Relaxed structures from a DFT study of Be on Ga's site at the Sb core of the 90° Shockley partial in GaSb (F-43m)

They can include metastable forms and reference structures, such as a clean host or a free molecule. Learned potentials proposed many of the starting structures, and made any amorphous part.

The defect in the dipole's cell (BeGa287Sb288, charge -1), relaxed in r2SCAN:
576
Lattice="21.2393 -21.3152 0.0118 23.7565 21.3152 -0.032 0 0 17.3492" pbc="T T T"
Sb 22.12 -18.206 0.013
Ga 24.596 -17.306 0.011
Sb 16.974 -14.637 0.011
Sb 24.491 -14.649 0.008
Ga 19.485 -13.748 0.013
Ga 26.958 -13.712 0.001
Sb 11.882 -11.096 0.021
Sb 19.448 -11.086 0.009
Sb 26.926 -11.071 -0.003
Ga 21.959 -10.203 0.005
Sb 21.993 -7.544 0.006
Ga 24.502 -6.652 -0.004
Ga 9.303 -6.619 0.018
Ga 16.987 -6.645 0
Ga 31.913 -6.635 0.004
Sb 9.212 -3.954 0.019
Sb 24.641 -3.995 -0.008
Ga 4.145 -3.101 0.018
Ga 19.664 -3.109 0
Sb 20.016 -0.461 0.001
Ga 1.225 0.45 0.035
Sb 22.859 3.101 -0.003
Sb 38.347 3.061 0.006
Sb 15.518 3.235 -0.002
Ga 25.385 4.006 -0.005
Ga 40.842 4.017 -0.009
Ga 17.997 4.054 0.001
Sb 33.097 6.601 0.023
Sb 18.067 6.687 0.004
Sb 25.502 6.664 -0.002
Ga 28.024 7.544 0.002
Ga 35.626 7.523 -0.005
Ga 20.551 7.563 -0.003
Sb 20.573 10.21 0.002
Sb 28.063 10.209 -0.001
Ga 15.606 11.05 0.024
Ga 23.06 11.108 -0.007
Ga 30.58 11.098 0.013
Sb 23.02 13.764 -0.009
Sb 30.554 13.768 -0.004
Ga 18.046 14.573 -0.015
Ga 25.512 14.656 -0.011
Sb 25.405 17.314 -0.018
Ga 20.393 18.181 -0.016
Sb 3.769 -0.446 0.1
Ga 8.6 0.431 0.078
Ga 33.067 3.906 0.068
Sb 15.575 13.685 0.064
Ga 34.396 -3.282 0.183
Ga 14.951 0.675 0.341
Sb 34.968 -0.701 0.691
Ga 12.662 0.664 1.338
Sb 37.608 -0.659 1.916
Sb 13.23 -3.859 2.003
Sb 11.88 3.155 2.022
Sb 30.627 -11.093 2.139
Sb 33.101 -7.641 2.145
Ga 28.219 -6.664 2.15
Ga 13.175 -6.547 2.095
Sb 28.311 -4.01 2.148
Ga 30.822 -3.176 2.127
Ga 15.863 -3.045 2.142
Sb 31.095 -0.506 2.101
Sb 23.739 -0.447 2.148
Ga 26.293 0.45 2.079
Ga 42.505 0.47 2.139
Sb 26.642 3.099 2.15
Ga 7.032 4.058 2.12
Ga 14.289 4.15 2.132
Ga 9.419 7.596 2.094
Ga 24.115 18.194 2.149
Sb 18.386 -18.193 2.179
Ga 20.876 -17.293 2.183
Sb 20.754 -14.64 2.177
Sb 28.192 -14.619 2.151
Ga 15.656 -13.795 2.18
Ga 23.247 -13.753 2.173
Sb 15.653 -11.106 2.172
Sb 23.205 -11.098 2.17
Ga 33.123 -10.268 2.151
Ga 10.622 -10.162 2.194
Ga 18.178 -10.207 2.18
Ga 25.695 -10.198 2.169
Sb 10.635 -7.463 2.181
Sb 18.217 -7.533 2.186
Sb 25.724 -7.548 2.166
Ga 20.747 -6.657 2.176
Sb 5.454 -3.967 2.196
Sb 20.88 -3.995 2.18
Ga 37.983 -3.275 2.162
Ga 23.414 -3.098 2.155
Ga 7.962 -3.019 2.232
Sb 16.416 -0.43 2.243
Ga 18.909 0.444 2.201
Sb 4.596 3.103 2.169
Sb 19.151 3.101 2.172
Ga 36.927 3.856 2.167
Ga 21.649 3.998 2.168
Ga 29.216 3.954 2.151
Sb 29.298 6.633 2.16
Sb 36.884 6.567 2.156
Sb 21.764 6.654 2.167
Sb 14.352 6.76 2.167
Ga 31.84 7.503 2.205
Ga 16.847 7.562 2.174
Ga 24.263 7.56 2.166
Sb 16.853 10.194 2.187
Sb 24.304 10.22 2.166
Sb 31.868 10.199 2.179
Ga 19.328 11.087 2.17
Ga 26.809 11.115 2.166
Sb 19.286 13.733 2.169
Sb 26.786 13.778 2.162
Ga 21.759 14.635 2.161
Ga 29.294 14.683 2.168
Sb 21.646 17.288 2.151
Sb 23.768 20.853 2.159
Ga 35.579 -6.812 2.274
Ga 5.082 0.459 2.25
Sb 34.284 3.004 2.289
Sb 35.537 -4.183 2.363
Sb 7.674 -0.356 2.415
Ga 33.535 0.436 2.601
Sb 12.671 -0.378 3.871
Ga 12.082 -2.973 4.227
Sb 41.219 -0.465 4.245
Ga 29.877 0.436 4.228
Ga 38.641 0.445 4.199
Ga 10.674 4.11 4.22
Sb 10.656 6.739 4.247
Sb 16.97 -14.653 4.343
Sb 24.483 -14.654 4.343
Ga 19.482 -13.761 4.344
Ga 26.962 -13.764 4.335
Sb 19.449 -11.1 4.342
Sb 26.91 -11.119 4.334
Ga 14.394 -10.158 4.33
Ga 21.959 -10.215 4.339
Ga 29.392 -10.246 4.316
Sb 21.995 -7.556 4.338
Sb 29.383 -7.616 4.323
Sb 14.413 -7.464 4.303
Ga 31.883 -6.843 4.326
Ga 24.499 -6.658 4.332
Sb 31.873 -4.227 4.31
Sb 24.618 -4.002 4.328
Ga 19.632 -3.087 4.345
Ga 27.126 -3.113 4.317
Sb 27.386 -0.457 4.299
Ga 1.245 0.459 4.328
Sb 15.437 3.102 4.276
Sb 22.874 3.101 4.332
Sb 38.314 3.092 4.319
Sb 8.207 3.229 4.323
Ga 17.925 3.983 4.334
Ga 25.402 4.001 4.321
Ga 40.838 4.002 4.308
Sb 18.036 6.637 4.341
Sb 25.518 6.667 4.327
Ga 20.525 7.53 4.334
Ga 35.627 7.506 4.336
Ga 13.127 7.609 4.332
Ga 28.042 7.556 4.325
Sb 13.114 10.231 4.334
Sb 20.559 10.183 4.333
Sb 28.089 10.232 4.328
Ga 23.045 11.092 4.335
Ga 30.611 11.144 4.338
Sb 23.008 13.748 4.33
Sb 30.62 13.834 4.329
Ga 18.047 14.596 4.346
Ga 25.498 14.641 4.327
Sb 25.381 17.297 4.32
Ga 20.397 18.197 4.313
Sb 22.128 -18.203 4.35
Ga 24.604 -17.303 4.351
Sb 11.882 -11.107 4.355
Ga 16.962 -6.607 4.352
Ga 9.388 -6.497 4.359
Sb 39.203 -4.072 4.358
Sb 17.054 -3.935 4.362
Sb 9.413 -3.787 4.36
Ga 4.111 -3.116 4.352
Sb 3.754 -0.457 4.352
Sb 19.996 -0.441 4.422
Ga 15.157 0.429 4.391
Ga 22.549 0.449 4.355
Sb 30.435 3.055 4.356
Sb 33.091 6.59 4.406
Ga 15.617 11.035 4.365
Sb 15.597 13.661 4.404
Ga 34.283 -3.294 4.54
Ga 33.055 3.891 4.466
Ga 8.79 0.662 4.69
Sb 33.797 -0.698 5.061
Ga 11.073 0.652 5.693
Sb 31.148 -0.674 6.258
Sb 37.657 -0.507 6.436
Ga 42.485 0.454 6.42
Sb 11.82 3.142 6.369
Ga 9.43 7.578 6.438
Sb 18.358 -18.206 6.514
Ga 20.856 -17.309 6.517
Sb 20.74 -14.652 6.517
Sb 28.19 -14.611 6.52
Ga 23.237 -13.767 6.514
Ga 15.703 -13.744 6.511
Sb 15.675 -11.072 6.495
Sb 23.192 -11.111 6.512
Sb 30.631 -11.101 6.484
Ga 10.623 -10.168 6.524
Ga 18.198 -10.196 6.508
Ga 25.683 -10.218 6.501
Ga 33.117 -10.246 6.519
Sb 25.701 -7.57 6.505
Sb 33.105 -7.621 6.527
Sb 10.635 -7.471 6.523
Sb 18.234 -7.534 6.503
Ga 20.76 -6.658 6.505
Ga 28.197 -6.71 6.499
Ga 13.171 -6.552 6.493
Sb 28.256 -4.067 6.501
Sb 5.427 -4.002 6.51
Sb 20.887 -4.001 6.501
Sb 13.221 -3.861 6.482
Ga 30.748 -3.278 6.478
Ga 37.953 -3.173 6.511
Ga 23.416 -3.103 6.501
Ga 7.922 -3.048 6.507
Sb 23.759 -0.455 6.514
Ga 26.268 0.472 6.492
Sb 4.596 3.115 6.51
Sb 19.128 3.09 6.506
Sb 26.621 3.117 6.503
Ga 14.305 4.009 6.461
Ga 21.641 3.984 6.498
Ga 29.173 3.998 6.497
Ga 37.036 3.985 6.527
Ga 7.043 4.069 6.52
Sb 21.759 6.646 6.502
Sb 14.328 6.659 6.482
Sb 29.282 6.664 6.506
Sb 36.95 6.655 6.503
Ga 16.816 7.526 6.509
Ga 24.262 7.543 6.497
Ga 31.818 7.541 6.542
Sb 16.84 10.167 6.531
Sb 24.301 10.204 6.499
Sb 31.86 10.224 6.516
Ga 19.323 11.058 6.502
Ga 26.806 11.093 6.498
Sb 19.294 13.704 6.5
Sb 26.774 13.756 6.493
Ga 21.757 14.642 6.497
Ga 29.279 14.653 6.492
Sb 21.647 17.301 6.489
Ga 24.119 18.205 6.488
Sb 23.795 20.868 6.464
Ga 35.592 -6.802 6.58
Ga 15.818 -3.006 6.555
Sb 7.335 -0.432 6.613
Ga 18.682 0.448 6.581
Ga 4.854 0.453 6.558
Sb 34.517 3.057 6.638
Sb 35.557 -4.172 6.651
Sb 16.076 -0.346 6.738
Ga 35.226 0.48 6.951
Sb 11.072 -0.41 8.202
Sb 14.447 -7.515 8.64
Ga 11.713 -3.003 8.552
Sb 27.555 -0.46 8.596
Sb 41.379 -0.468 8.627
Ga 30.144 0.438 8.551
Ga 38.894 0.432 8.556
Sb 30.474 3.083 8.64
Ga 10.688 4.09 8.557
Sb 10.648 6.716 8.607
Ga 13.131 7.563 8.648
Sb 22.119 -18.207 8.688
Ga 24.595 -17.308 8.686
Sb 24.49 -14.651 8.683
Sb 16.973 -14.638 8.686
Ga 19.484 -13.749 8.688
Ga 26.957 -13.716 8.676
Sb 11.882 -11.096 8.696
Sb 19.446 -11.087 8.684
Sb 26.923 -11.075 8.674
Ga 14.406 -10.193 8.669
Ga 21.957 -10.205 8.681
Ga 29.415 -10.204 8.653
Sb 29.428 -7.561 8.671
Sb 21.99 -7.545 8.682
Ga 24.499 -6.656 8.679
Ga 31.921 -6.697 8.691
Ga 9.303 -6.619 8.692
Ga 16.988 -6.645 8.676
Sb 39.194 -4.101 8.66
Sb 9.213 -3.955 8.693
Sb 17.113 -3.984 8.67
Sb 24.619 -3.995 8.678
Sb 31.957 -4.049 8.707
Ga 4.144 -3.102 8.693
Ga 19.667 -3.11 8.678
Ga 27.133 -3.104 8.675
Sb 20.016 -0.462 8.676
Ga 1.225 0.449 8.71
Ga 22.531 0.452 8.659
Sb 8.27 3.109 8.658
Sb 22.859 3.1 8.672
Sb 38.346 3.061 8.682
Sb 15.518 3.235 8.672
Ga 33.073 3.903 8.75
Ga 25.385 4.005 8.673
Ga 40.842 4.016 8.666
Ga 17.997 4.054 8.675
Sb 33.097 6.6 8.7
Sb 18.066 6.687 8.679
Sb 25.502 6.664 8.674
Ga 28.026 7.541 8.681
Ga 35.626 7.522 8.671
Ga 20.551 7.563 8.671
Sb 13.12 10.191 8.66
Sb 20.573 10.21 8.676
Sb 28.063 10.207 8.675
Ga 15.606 11.049 8.699
Ga 23.06 11.108 8.667
Ga 30.58 11.097 8.688
Sb 15.578 13.684 8.743
Sb 23.02 13.764 8.665
Sb 30.554 13.767 8.671
Ga 18.047 14.574 8.66
Ga 25.512 14.656 8.663
Sb 25.405 17.314 8.656
Ga 20.391 18.18 8.661
Sb 3.769 -0.446 8.774
Ga 8.6 0.431 8.752
Ga 34.458 -3.266 8.87
Ga 14.951 0.675 9.015
Sb 34.972 -0.684 9.38
Ga 12.662 0.664 10.012
Sb 37.614 -0.66 10.595
Sb 13.231 -3.859 10.677
Sb 11.88 3.155 10.696
Sb 28.192 -14.619 10.827
Ga 23.247 -13.754 10.848
Sb 15.653 -11.106 10.847
Sb 23.205 -11.099 10.845
Sb 30.627 -11.093 10.82
Ga 33.122 -10.268 10.838
Ga 25.695 -10.199 10.847
Sb 25.722 -7.549 10.846
Ga 28.218 -6.667 10.844
Ga 13.175 -6.548 10.769
Sb 28.309 -4.013 10.847
Ga 15.863 -3.045 10.817
Sb 31.093 -0.516 10.805
Sb 23.736 -0.447 10.826
Ga 26.289 0.452 10.774
Ga 42.505 0.47 10.816
Sb 4.596 3.102 10.844
Sb 19.151 3.101 10.846
Sb 26.641 3.1 10.829
Ga 29.216 3.95 10.848
Ga 36.926 3.855 10.845
Ga 21.649 3.998 10.844
Ga 7.032 4.057 10.795
Ga 14.29 4.15 10.807
Sb 29.298 6.63 10.842
Sb 36.883 6.567 10.832
Sb 21.764 6.654 10.841
Sb 14.351 6.759 10.842
Ga 9.418 7.596 10.77
Ga 16.847 7.562 10.848
Ga 24.263 7.56 10.842
Sb 24.303 10.22 10.84
Ga 19.328 11.087 10.845
Ga 26.809 11.114 10.84
Sb 19.286 13.733 10.845
Sb 26.786 13.778 10.836
Ga 21.759 14.635 10.836
Ga 29.293 14.683 10.842
Sb 21.647 17.288 10.826
Ga 24.115 18.194 10.823
Sb 23.769 20.853 10.834
Sb 18.386 -18.193 10.854
Ga 20.876 -17.293 10.857
Sb 20.753 -14.64 10.852
Ga 15.656 -13.796 10.856
Ga 10.622 -10.162 10.869
Ga 18.178 -10.207 10.856
Sb 33.102 -7.643 10.852
Sb 10.635 -7.464 10.855
Sb 18.217 -7.534 10.862
Ga 20.747 -6.658 10.854
Sb 5.454 -3.967 10.87
Sb 20.88 -3.995 10.862
Ga 37.981 -3.277 10.85
Ga 30.819 -3.185 10.917
Ga 23.415 -3.099 10.854
Ga 7.962 -3.02 10.906
Sb 16.416 -0.43 10.917
Ga 18.91 0.444 10.877
Ga 5.082 0.458 10.925
Ga 31.84 7.501 10.883
Sb 16.852 10.194 10.863
Sb 31.868 10.198 10.854
Ga 35.58 -6.811 10.951
Sb 34.284 2.997 10.972
Sb 35.535 -4.183 11.069
Sb 7.674 -0.356 11.089
Ga 33.531 0.43 11.309
Sb 12.671 -0.379 12.545
Ga 12.082 -2.973 12.9
Sb 41.219 -0.465 12.922
Ga 38.641 0.446 12.879
Ga 10.674 4.11 12.895
Sb 10.656 6.738 12.923
Sb 22.128 -18.202 13.025
Ga 24.605 -17.302 13.026
Sb 16.971 -14.652 13.018
Sb 24.484 -14.653 13.018
Ga 19.483 -13.76 13.019
Ga 26.962 -13.761 13.011
Sb 11.882 -11.107 13.03
Sb 19.451 -11.099 13.017
Sb 26.912 -11.116 13.01
Ga 14.394 -10.158 13.005
Ga 21.96 -10.213 13.015
Ga 29.391 -10.237 12.994
Sb 21.997 -7.555 13.014
Sb 29.388 -7.61 13.013
Sb 14.413 -7.464 12.978
Ga 31.876 -6.782 13.01
Ga 24.501 -6.654 13.015
Ga 16.961 -6.607 13.028
Ga 9.388 -6.497 13.033
Sb 39.208 -4.073 13.039
Sb 24.64 -4.001 13.016
Sb 17.052 -3.935 13.037
Sb 9.413 -3.787 13.034
Ga 4.111 -3.116 13.026
Ga 19.629 -3.087 13.024
Sb 3.754 -0.456 13.027
Sb 27.391 -0.469 12.977
Ga 22.548 0.449 13.035
Ga 29.89 0.408 12.959
Ga 1.245 0.46 13.004
Sb 30.441 3.034 13.044
Sb 15.438 3.101 12.95
Sb 22.873 3.102 13.008
Sb 38.316 3.093 12.996
Sb 8.207 3.229 12.998
Ga 17.925 3.983 13.008
Ga 25.401 4.001 13.001
Ga 40.839 4.003 12.983
Sb 18.036 6.637 13.015
Sb 25.517 6.667 13.003
Ga 20.525 7.531 13.008
Ga 35.626 7.506 13.012
Ga 13.128 7.606 13.009
Ga 28.041 7.558 13.003
Sb 13.115 10.228 13.015
Sb 20.559 10.183 13.008
Sb 28.088 10.233 13.003
Ga 15.616 11.036 13.04
Ga 23.044 11.092 13.009
Ga 30.611 11.144 13.012
Sb 23.008 13.748 13.005
Sb 30.62 13.834 13.003
Ga 18.046 14.595 13.022
Ga 25.498 14.641 13.001
Sb 25.382 17.297 12.994
Ga 20.4 18.198 12.99
Sb 31.793 -4.178 13.148
Ga 27.16 -3.133 13.053
Sb 19.996 -0.44 13.098
Ga 15.157 0.429 13.065
Ga 33.054 3.889 13.147
Sb 33.091 6.588 13.082
Sb 15.595 13.661 13.083
Ga 34.234 -3.309 13.231
Ga 8.79 0.662 13.364
Sb 33.755 -0.714 13.764
Ga 11.073 0.652 14.367
Sb 31.097 -0.85 14.934
Sb 11.82 3.141 15.044
Sb 37.647 -0.507 15.109
Ga 42.486 0.455 15.096
Ga 14.305 4.006 15.136
Ga 9.43 7.58 15.113
Sb 23.796 20.869 15.139
Sb 18.36 -18.204 15.189
Ga 20.858 -17.306 15.192
Sb 20.743 -14.648 15.192
Sb 28.19 -14.61 15.195
Ga 23.241 -13.76 15.189
Ga 15.703 -13.743 15.186
Sb 15.676 -11.072 15.169
Sb 23.201 -11.103 15.187
Sb 30.632 -11.1 15.159
Ga 10.623 -10.167 15.198
Ga 18.198 -10.196 15.183
Ga 25.692 -10.2 15.176
Ga 33.115 -10.235 15.194
Sb 25.724 -7.55 15.18
Sb 33.093 -7.613 15.201
Sb 10.635 -7.47 15.198
Sb 18.234 -7.534 15.178
Ga 20.76 -6.657 15.18
Ga 13.171 -6.552 15.168
Ga 28.208 -6.638 15.172
Sb 5.427 -4.002 15.185
Sb 20.888 -4 15.176
Sb 28.441 -4.011 15.176
Sb 13.219 -3.86 15.157
Be 30.759 -3.27 15.15
Ga 37.945 -3.172 15.185
Ga 23.419 -3.106 15.177
Ga 7.922 -3.048 15.182
Ga 15.815 -3.005 15.23
Sb 23.762 -0.457 15.19
Ga 4.855 0.453 15.233
Ga 26.275 0.464 15.17
Sb 4.597 3.115 15.185
Sb 19.128 3.09 15.181
Sb 26.624 3.112 15.178
Ga 21.64 3.985 15.173
Ga 29.176 3.997 15.174
Ga 37.035 3.986 15.202
Ga 7.043 4.07 15.194
Sb 21.758 6.646 15.176
Sb 14.329 6.656 15.157
Sb 29.282 6.663 15.181
Sb 36.95 6.656 15.178
Ga 16.816 7.526 15.184
Ga 24.262 7.544 15.172
Ga 31.817 7.543 15.217
Sb 16.84 10.167 15.206
Sb 24.3 10.205 15.174
Sb 31.86 10.225 15.19
Ga 19.323 11.057 15.177
Ga 26.806 11.095 15.172
Sb 19.294 13.703 15.175
Sb 26.774 13.758 15.168
Ga 21.757 14.642 15.171
Ga 29.279 14.654 15.166
Sb 21.65 17.301 15.163
Ga 24.122 18.206 15.162
Ga 35.581 -6.796 15.254
Sb 35.551 -4.168 15.328
Sb 7.335 -0.432 15.287
Ga 18.68 0.449 15.256
Sb 34.519 3.057 15.313
Sb 16.075 -0.346 15.413
Ga 35.21 0.475 15.618
Sb 11.072 -0.41 16.877
Sb 31.886 -3.992 17.223
Ga 11.712 -3.003 17.227
Ga 30.173 0.411 17.152
Ga 38.89 0.431 17.226
Ga 10.688 4.09 17.232
Ga 14.406 -10.193 17.343
Ga 29.416 -10.192 17.325
Sb 29.434 -7.551 17.331
Sb 14.447 -7.515 17.314
Sb 39.198 -4.102 17.328
Sb 17.11 -3.984 17.344
Ga 27.166 -3.123 17.288
Sb 27.57 -0.47 17.268
Sb 41.376 -0.468 17.301
Ga 22.532 0.452 17.331
Sb 8.27 3.109 17.333
Sb 30.478 3.065 17.304
Sb 10.649 6.716 17.28
Ga 13.132 7.562 17.321
Sb 13.121 10.188 17.328
